Calculated properties

Formula	Space group	System	Functional	Remark	Result
missing O atom near the interface of amorphous HfO₂ with amorphous InGa₃Zn₂O₈	-	0.9 Å into the amorphous HfO2 from interface 2, total charge +2, reaction: H in the O vacancy + H on a nearby anion → the vacancy + H2	r²SCAN + harmonic transition-state theory	one path at one site in one model; only H's modes are counted; no tunnelling; not checked against measurements	kinetic isotope effect on the forward rate, hydrogen over deuterium (at 125 °C) 3.1; kinetic isotope effect on the forward rate, hydrogen over deuterium (at 400 °C) 2.1; kinetic isotope effect on the reverse rate, hydrogen over deuterium (at 125 °C) 2.1; kinetic isotope effect on the reverse rate, hydrogen over deuterium (at 400 °C) 2.0
low-density non-crystalline InGaZnO₄ (mass density 5.53 g/cm³)	-	Ga atom (bonded to 4 O; 3.45 Å from the defect) at an O vacancy holding one H (charge -1; as H on metal; the missing O was bonded to 2 In and 1 Ga; nearest metals Ga at 2.0 Å, In at 2.6 Å, In at 2.9 Å, Ga at 2.9 Å and Zn at 3.3 Å)	HSE06 on r²SCAN geometries	such values missed their lab check; a learned potential made the glass; metals trap two of the electrons, and in HSE06 such forms are almost never as stable as charge +1	quadrupole coupling C_Q of ⁷¹Ga 10.4 MHz
monoclinic P21/c HfO₂ doped with 12.5% Ti on the cation sites	-	Hf₂₈Ti₄O₆₄ SQS supercell, one configuration, matched to the polar phase's (111) plane at -2% biaxial strain, own lowest-energy orientation	DFT (LDA)	not checked against measurements; the monoclinic phase is strongly distorted	shortest edge of the pseudocubic cell 4.951 Å; middle edge of the pseudocubic cell 5.058 Å; longest edge of the pseudocubic cell 5.267 Å
4H-silicon carbide	No. 186	Sb_C, lattice site of multiplicity 2 and Wyckoff letter b, bonded to 4 Si, bond lengths averaging 1.88 Å	DFT-HSE06	a further charge may be stable; this method missed its lab check	highest stable charge 1 e; lowest stable charge 0.00 e
scission of surface-bound COOH into surface-bound CO and OH on Ni(111)	-	-	rev-vdW-DF2	not checked against measurements	reaction energy (each species adsorbed separately) -1.06 eV
gas-phase reaction SiCl3(NMe2) → SiCl2(NMe2) + Cl	-	-	a collision-limit estimate on ωB97M-V//PBE0-D3(BJ)	not checked against measurements	log10 of an upper bound on the high-pressure rate constant in s⁻¹ (200 °C) -34.4; log10 of an upper bound on the high-pressure rate constant in s⁻¹ (300 °C) -25.4; log10 of an upper bound on the high-pressure rate constant in s⁻¹ (400 °C) -19.1
monoclinic ZrO2	P21/c	C on O's site next to Cl on O's site, charge -1, on the O site with 4 Zr at 2.15 to 2.27 Å and the O site with 3 Zr at 2.05 to 2.16 Å	DFT-r2SCAN	-	Bader charge of Zr (one atom 1.8 Å from the defect's centre) 2.45 e; Bader charge of Zr (one atom 1.9 Å from the defect's centre) 2.45 e; Bader charge of O (one atom 2.7 Å from the defect's centre) -1.30 e; Bader charge of O (one atom 2.8 Å from the defect's centre) -1.35 e; Bader charge of O (one atom 3.0 Å from the defect's centre) -1.36 e; Bader charge of Zr (mean over 2 atoms 3.1 Å from the defect's centre) 2.52 e
titanium (Ti)	No. 194	Ti-site Os at an ⟨a⟩ edge dislocation of the prismatic slip system, b = 1/3⟨11-20⟩, line direction [0001], slip plane (11̄00), one defect per 9.2 Å of dislocation line	RPBE on PBEsol geometries	the same calculation in r2SCAN missed its lab check in other metals	binding energy to the dislocation (positive if they attract) 1.05 eV
monoclinic (P21/c) ZrO2 with Si on 12.5% of the cation sites, with the dopants filling adjacent cation planes in turn, normal to the polar phase's a axis	-	stress-free, Zr28Si4O64 cell	DFT-HSE06	not checked against measurements	shortest edge of the pseudocubic cell 5.099 Å; middle edge of the pseudocubic cell 5.150 Å; longest edge of the pseudocubic cell 5.311 Å
InAl₇N₈	No. 8	Ti_Al, ordered alloy, Wyckoff position 4b coordinated by 4 N atoms at 1.90 Å on average, using elemental reservoirs	DFT-HSE06	a hybrid suits this metal reservoir poorly; not checked against measurements	formation energy with Fermi level in mid gap -0.16 eV; most stable charge with Fermi level in mid gap 1 e; formation energy with Fermi level at valence band top (charge +1) -2.44 eV; formation energy with Fermi level at valence band top (charge 0) 0.84 eV
8-formula-unit BaTiO₃ perovskite supercell with 2 Zr substituted for Ti	-	unstressed Cm phase, single quasi-random configuration, pseudocubic frame with a ≤ b ≤ c	r²SCAN+rVV10	this method missed its lab check; the cell is polar, so this may be a frozen ferroelectric's response	soft-mode frequency along a 165 cm-1; soft-mode frequency along b 165 cm-1; soft-mode frequency along c 166 cm-1; soft-mode share of the ionic permittivity along a 0.11; soft-mode share of the ionic permittivity along b 0.11; soft-mode share of the ionic permittivity along c 0.21
HCOOH adsorbed on Cu(111)	-	-	RPBE//rev-vdW-DF2	the same calculation in rev-vdW-DF2 missed its lab check	adsorption energy (negative if bound) 0.11 eV; formation energy (against H2O(g), CH4(g) and H2(g)) 2.25 eV
ilmenite modification of PrAlO₃	-	R3̄, cell relaxed at zero pressure	r²SCAN+rVV10	not checked against measurements; the ilmenite-type cell's phonons weren't tested	shortest lattice constant 5.286 Å; middle lattice constant 5.286 Å; longest lattice constant 15.048 Å; volume per formula unit 60.70 Å³; largest displacement from an ideal site 0.19 Å
Ta₄N₅	No. 87	Cu_Ta	DFT-r2SCAN	-	Bader charge of Cu 0.73 e; magnetic moment of Cu 0.0 μB; relaxation volume 1.0 Å³; shortest Cu-N distance 1.92 Å
electron-impact ion-pair formation from gas-phase TeOBr₂ giving TeBr₂⁺ and O⁻	-	-	r²SCAN-D4//ωB97X-D3(BJ)	not checked against measurements	thermochemical threshold energy at 0 K 10.72 eV
LuPtSn	No. 189	at the r2SCAN equilibrium geometry	r²SCAN + SOC	-	product ρλ of resistivity and mean free path (constant mean free path, along a) 51.2 ×10⁻¹⁶ Ω m²; product ρλ of resistivity and mean free path (constant mean free path, along c) 14.0 ×10⁻¹⁶ Ω m²; product ρλ of resistivity and mean free path (constant mean free path, from the conductivity's mean over directions) 27.1 ×10⁻¹⁶ Ω m²
amorphous Ga₂O₃	-	Ga atom (neighbours O at 1.90, 1.93, 1.94, 1.98 and 2.01 Å; nearest metal Ga at 2.81 Å; 5.56 Å from the defect) at interstitial H (charge 0; as a hydroxyl; nearest metals Ga at 2.4 Å, Ga at 2.6 Å, Ga at 2.6 Å, Ga at 3.2 Å and Ga at 3.2 Å)	HSE06 on r²SCAN geometries	a learned potential made the glass; this form is never the stable one in HSE06	net s spin on the atom (in its PAW sphere) 0.004 electrons; net p spin on the atom (in its PAW sphere) 0.002 electrons; net d spin on the atom (in its PAW sphere) 0.001 electrons
Al,Si-codoped polar orthorhombic (Pca2_1) ZrO₂ with Al on 12.5% and Si on 6.25% of the cation sites and compensating vacancies on 3.12% of the O sites	-	mechanically free, single Zr₂₆Al₄Si₂O₆₂ SQS, monodomain, long axis as 1, polarization as 3, sign of P taken from the fluorite reference	DFT-r2SCAN	not checked against measurements; the polar phase is strongly distorted; uncertain, as one strain is very soft	piezoelectric constant d33 -2.2 pm/V; piezoelectric constant d31 -0.4 pm/V; piezoelectric constant d32 -4.2 pm/V; piezoelectric constant d15 -31.8 pm/V; piezoelectric constant d24 19.2 pm/V
the aqueous cleavage of the Si-Ge bond of Si(OSiH3)2(GeH3)-GeH3 (a cluster model of SiGe under its native oxide) by HF2⁻	-	3 further explicit waters, etchant at 1 mol/L, associative path	ωB97M-V/C-PCM//B3LYP-D4	this method missed its lab check	Gibbs energy of the reactant complex relative to the separated reactants (25 °C) 42.2 kJ/mol; Gibbs energy of the first transition state relative to the separated reactants (Si-F forms, 25 °C) 52.4 kJ/mol; Gibbs energy of the first intermediate relative to the separated reactants (adduct, 25 °C) 28.3 kJ/mol; Gibbs energy of the second transition state relative to the separated reactants (Si-Ge breaks, 25 °C) 39.4 kJ/mol; Gibbs energy of the second intermediate relative to the separated reactants (with the bond broken and a new group on the center, 25 °C) 22.7 kJ/mol; Gibbs energy of the third transition state relative to the separated reactants (H transfer, 25 °C) 53.0 kJ/mol
polar orthorhombic (Pca21) ZrO2 with Ca on 3.12% of the cation sites and compensating vacancies on 1.56% of the O sites	-	(111) film at 0% biaxial strain, one quasi-random Zr31CaO63 cell	r²SCAN+rVV10	-	effective coordination number of Ca 6.0; mean bond length of Ca 2.302 Å; effective coordination number of Zr 6.7; mean bond length of Zr 2.143 Å; effective coordination number of O 3.4; mean bond length of O 2.145 Å
amorphous MgAl₂O₄	-	-	r²SCAN+rVV10	a learned potential made the glass	calculated gap with tail states 4.22 eV
hydroxylated α-Al₂O₃(0001) surface (15.3 bridging OH nm⁻²)	-	reaction O-AlMe2* + O → O-AlMe(CH2)* + OH (hydrogen abstraction by a radical; following O-H* + AlMe3 → O-AlMe2* + CH4; the grafted Al is bonded to one O and one OH of the surface), 1.37 nm² simulation cell	RPBE//r²SCAN+rVV10	not checked against measurements; its electronic state is in doubt; no saddle was found	overall barrier (largest rise from any state to a later one, desorption included) 0.21 eV
SiCl₃CH₃(ads) → CH₃(ads) + SiCl₃(ads) on NbSi₂(101̄2) with Si termination	-	-	harmonic transition-state theory on optB88-vdW//rev-vdW-DF2	the same calculation in rev-vdW-DF2 missed its lab check on barriers; a lower path, on which other bonds change too, may exist; only an estimate, as no saddle converged	log10 of the forward rate constant in s⁻¹ (200 °C) -5.0; log10 of the forward rate constant in s⁻¹ (300 °C) -2.1; log10 of the forward rate constant in s⁻¹ (400 °C) -0.1; log10 of the backward rate constant in s⁻¹ (300 °C, per site at unit coverages) -5.5; log10 of the reaction probability per collision from the gas (300 °C) -13.9
interstitial H atom near the interface of a GeO₂ layer on Ge(001)	-	amorphous GeO₂ layer, 2.4 Å away from interface 1, bonded to 1 oxygen atom(s) when the charge is +1 and 1 when it is -1	HISS	one site in one model; shallow levels aren't counted; the H stays a proton, with its electrons on the stack's own atoms; its depth differs with its charge	stable charge with the Fermi level at the VBM of Ge 1 e; stable charge with the Fermi level at the CBM of Ge -1 e